Computed values

[PBEsol (partly with r2SCAN force constants) + T-matrix and Boltzmann transport] cubic gallium monoarsenide, Al substitutional on Ga, neutral point defects, number density 1·10²⁰ cm⁻³ (remark: the same calculation in r2SCAN missed its lab check): phonon thermal conductivity degradation (T = 300 K) = 11 %, thermal resistivity increment ΔW (300 K) = 3.4 m K/kW
[HSE06 (partly with r2SCAN force constants) + T-matrix and Boltzmann transport] cubic diindium trioxide, Pt substitutional on In, S6 site of the In sublattice, net charge +1, 1x10^20 defects per cm^3, ignoring scattering by free electrons and holes (remark: the same calculation in r2SCAN missed its lab check on dopants that give free carriers; the defect's scattering is probably a little low): phonon thermal conductivity degradation (T = 300 K) = 5.4 %, thermal resistivity increment ΔW (300 K) = 4.4 m K/kW
[r2SCAN + T-matrix and Boltzmann transport] zinc-blende AlP (F-43m), Cu on Al's site, charge -2, no free-carrier scattering, 1e20 defects/cm³ (remark: this method missed its lab check on dopants that give free carriers; the defect's scattering is probably a little low): phonon thermal conductivity degradation (T = 300 K) = 52 %, thermal resistivity increment ΔW (300 K) = 10 m K/kW
[PBEsol (partly with r2SCAN force constants) + T-matrix and Boltzmann transport] 4H-carborundum, Na substitutional on Si, 1×10²⁰ cm⁻³ defects of charge -3 on quasi-cubic Si sites of the 4H lattice, mean over crystal directions, ignoring scattering by free carriers (remark: the same calculation in r2SCAN missed its lab check on dopants that give free carriers; the defect's scattering is probably a little low; from a small supercell, whose images affect the defect strongly): phonon thermal conductivity degradation (T = 300 K) = 50 %, thermal resistivity increment ΔW (300 K) = 2.4 m K/kW
[HSE06 (partly with r2SCAN force constants) + T-matrix and Boltzmann transport] cubic C (carbon) (Fd-3m), Ge substitutional, neutral point defects, number density 1·10²⁰ cm⁻³ (remark: the same calculation in r2SCAN missed its lab check): phonon thermal conductivity degradation (T = 300 K) = 76 %, thermal resistivity increment ΔW (300 K) = 1.2 m K/kW
[PBEsol (partly with r2SCAN force constants) + T-matrix and Boltzmann transport] β-gallium sesquioxide (C2/m), C substitutional on Ga, direction-averaged, carbon shifted off the tetrahedral gallium site on relaxation, defects of charge +1 at 1 × 10²⁰ cm⁻³, scattering by free electrons and holes ignored (remark: the same calculation in r2SCAN missed its lab check on dopants that give free carriers; the defect's scattering is probably a little low; probably a little high, from the phonon mesh): phonon thermal conductivity degradation (T = 300 K) = 18 %, thermal resistivity increment ΔW (300 K) = 13 m K/kW
[HSE06 (partly with r2SCAN force constants) + T-matrix and Boltzmann transport] cubic MgO (magnesium monoxide) (Fm-3m), In substitutional on Mg, 1E20 defects/cc, defect charge +1, free-carrier scattering off (remark: the same calculation in r2SCAN missed its lab check on dopants that give free carriers; the defect's scattering is probably a little low): phonon thermal conductivity degradation (T = 300 K) = 25 %, thermal resistivity increment ΔW (300 K) = 6.1 m K/kW
[HSE06 (partly with r2SCAN force constants) + T-matrix and Boltzmann transport] w-aluminium nitride, Zn substitutional on Al, -1 charge state, 1 × 10²⁰ defects per cm³, excluding scattering by free carriers, isotropic average (remark: the same calculation in r2SCAN missed its lab check on dopants that give free carriers; the defect's scattering is probably a little low): phonon thermal conductivity degradation (T = 300 K) = 51 %, thermal resistivity increment ΔW (300 K) = 3.1 m K/kW
[r2SCAN + T-matrix and Boltzmann transport] diamond cubic Si (Fd-3m), Y on Si's site, charge +1, Y relaxed off the site, no free-carrier scattering, 1e20 defects/cm³ (remark: this method missed its lab check on dopants that give free carriers; rough, as its electronic state depends on the k-points; sensitive to a small gap between the defect's levels): phonon thermal conductivity degradation (T = 300 K) = 67 %, thermal resistivity increment ΔW (300 K) = 13 m K/kW
[HSE06 (partly with r2SCAN force constants) + T-matrix and Boltzmann transport] corundum (aluminum(III) oxide), P substitutional on Al, 1E20 defects/cm3 of charge -2, P relaxes away from the ideal site, no phonon scattering by carriers, direction-averaged (remark: the same calculation in r2SCAN missed its lab check on dopants that give free carriers; the defect's scattering is probably a little low): phonon thermal conductivity degradation (T = 300 K) = 33 %, thermal resistivity increment ΔW (300 K) = 13 m K/kW
[r2SCAN + T-matrix and Boltzmann transport] wurtzite GaN (P63mc), interstitial Mg, charge +2, no free-carrier scattering, 1e20 defects/cm³, averaged over directions (remark: this method missed its lab check on dopants that give free carriers; the defect's scattering is probably a little low): phonon thermal conductivity degradation (T = 300 K) = 49 %, thermal resistivity increment ΔW (300 K) = 4.0 m K/kW
[HSE06 (partly with r2SCAN force constants) + T-matrix and Boltzmann transport] cubic boron nitride, As substitutional on B, neutral point defects, number density 1·10²⁰ cm⁻³ (remark: the same calculation in r2SCAN missed its lab check; from a small supercell, whose images affect the defect strongly): phonon thermal conductivity degradation (T = 300 K) = 69 %, thermal resistivity increment ΔW (300 K) = 2.5 m K/kW
[PBEsol (partly with r2SCAN force constants) + T-matrix and Boltzmann transport] zinc-blende InP (F-43m), interstitial Mg, charge +2, no free-carrier scattering, 1e20 defects/cm³ (remark: the same calculation in r2SCAN missed its lab check on dopants that give free carriers; the defect's scattering is probably a little low): phonon thermal conductivity degradation (T = 300 K) = 50 %, thermal resistivity increment ΔW (300 K) = 19 m K/kW
[PBEsol (partly with r2SCAN force constants) + T-matrix and Boltzmann transport] zinc-blende GeSi (F-43m), Zr substitutional on Ge, ordered approximant, 1e20 defects/cc, charge state 0, Zr in its relaxed off-site position (remark: the same calculation in r2SCAN missed its lab check; from a small supercell, whose images affect the defect strongly; the real, disordered material conducts heat much less well): phonon thermal conductivity degradation (T = 300 K) = 64 %, thermal resistivity increment ΔW (300 K) = 17 m K/kW
[PBEsol (partly with r2SCAN force constants) + T-matrix and Boltzmann transport] beta-trisilicon tetranitride, Ge substitutional on Si, 1E20 defects/cm3 of charge -2, Ge shifted off its lattice site (interstitial-like, adjacent vacancy), no phonon scattering by carriers, direction-averaged (remark: the same calculation in r2SCAN missed its lab check on dopants that give free carriers; the defect's scattering is probably a little low; may not be converged in the phonon mesh; this method makes the pure crystal's conductivity far too high; a defect's relative effect may be much too large): phonon thermal conductivity degradation (T = 300 K) = 60 %
[HSE06 (partly with r2SCAN force constants) + T-matrix and Boltzmann transport] α-germanium, interstitial B, 1E20 defects/cc, defect charge +1, free-carrier scattering off (remark: the same calculation in r2SCAN missed its lab check on dopants that give free carriers; from a small supercell, whose images affect the defect strongly): phonon thermal conductivity degradation (T = 300 K) = 31 %, thermal resistivity increment ΔW (300 K) = 6.7 m K/kW
[HSE06 (partly with r2SCAN force constants) + T-matrix and Boltzmann transport] rhombohedral ZnInGaO4 (IGZO) (R3m), Nb substitutional on Zn, ordered host, defect charge +3, defect density 1E20/cm³, carrier scattering of phonons omitted, direction-averaged (remark: the same calculation in r2SCAN missed its lab check on dopants that give free carriers; the defect's scattering is probably a little low; the real, disordered material conducts heat much less well; probably a little high, from the phonon mesh): phonon thermal conductivity degradation (T = 300 K) = 30 %, thermal resistivity increment ΔW (300 K) = 17 m K/kW
[PBEsol (partly with r2SCAN force constants) + T-matrix and Boltzmann transport] zinc-blende aluminium arsenide, Se substitutional on As, 1E20 defects/cc, defect charge +1, free-carrier scattering off (remark: the same calculation in r2SCAN missed its lab check on dopants that give free carriers; the defect's scattering is probably a little low; the change in the bonds probably reaches beyond the atoms calculated): phonon thermal conductivity degradation (T = 300 K) = 8.4 %, thermal resistivity increment ΔW (300 K) = 1.3 m K/kW